{"compound": "layered hexagonal GaN co-doped with 8.33 cat% Mg and 8.33 cat% Si, held flat", "system": "clamped to the wurtzite phase's (0001) plane at +2% biaxial strain, one quasi-random Ga40Mg4Si4N48 cell", "method": "DFT-PBEsol", "remark": "not checked against measurements", "cell length a [Å]": 3.239, "c [Å]": 4.787}